Calculated properties

With PBEsol, we obtain for KAsF4 [C2] a bulk modulus of 16 GPa.
Experimentally, SiO2 (amorphous, fused quartz) at ambient pressure has a bulk modulus of 36.5 GPa (approximate). With PET-OMAD-S (machine-learned potential), we obtain for SiO2 [C2221] (at 4 GPa) a bulk modulus of 37 GPa.
With HSE06, we obtain for ZrGa2Ge [No. 123] a bulk modulus of 104 GPa.
Calculations on MgB2C2 [No. 58] with PBEsol yield a bulk modulus of 142 GPa.
With PBEsol, we obtain for VInF3 [No. 221] a bulk modulus of 82 GPa.
Calculations on Ba3Sc4O9 [No. 166] with SevenNet-l3i5 (machine-learned potential) yield a bulk modulus of 118 GPa.
With PET-OMat-S (machine-learned potential), we obtain for LaInAlGe2 [No. 156] a bulk modulus of 55 GPa.
With MACE-MPA-0 (machine-learned potential), we obtain for Ag5Sn2 [No. 123] a bulk modulus of 58 GPa.
With MACE-MPA-0 (machine-learned potential), we obtain for Ti3RuPd4 [No. 123] a bulk modulus of 158 GPa.
With HSE06, we obtain for Ni2CuIn3 [P-3m1] a bulk modulus of 118 GPa.
Calculations on GaAl4As4P [I-4m2] with GFN1-xTB (tight binding) yield a bulk modulus of 65 GPa.
With PET-OMat-S (machine-learned potential), we obtain for LaHfCu2 [P4/mmm] a bulk modulus of 77 GPa.